DFT results

Within HSE06, Sc2PoS2 (space group No. 71) is found to have a theoretical bandgap of 1.05 eV.